Within RPBE//r²SCAN+rVV10, the reaction Si-O-H* + SiH3(NiPr2) → Si-O-SiH3* + HNiPr2 (next cycle's ligand exchange; following O-H* + SiCl4 → O-SiCl3* + HCl and then O-SiCl3* + H2O → O-SiCl2(OH)* + HCl and then O-SiCl2(OH)* + H2O → O-SiCl(OH)2* + HCl and then O-SiCl(OH)2* + H2O → O-Si(OH)3* + HCl; the grafted Si is bonded to one O of the surface) on α-cristobalite SiO2(101) with 4.9 single silanols per nm² (1.63 nm² cell) (remark: r2SCAN+rVV10 missed its lab check on barriers; a higher saddle may lie on the way; a lower path may exist; the by-product is still bonded; the saddle covers only part of the step) is found to have a transition-state energy relative to the adsorbed products of 0.26 eV. Within RPBE//r²SCAN+rVV10, the etch step Cl(g) → Cl (on its neighbour Si), with the surface's Si-Si parted (the first reaction of Cl• near the C-Si back bond of (*Si)2CCl2; once the site has reacted with 1 Cl2; C in place of the reacting Si atom) on Si(100) 2×1 with both atoms of every dimer bearing one Cl (1.18 nm² cell) (remark: r2SCAN+rVV10 missed its lab check on barriers; a lower path may exist; another bond may react more easily; includes the strain of a crowded layer; its electronic state is in doubt; semilocal DFT tends to lower or remove radicals' barriers; the etchant has already bound at the start; the path was followed in a higher electronic state; the saddle covers only part of the step; the saddle may be that of another motion) is found to have a transition-state energy relative to the final state, E$_{TS}$ − E$_{FS}$ of 0.98 eV.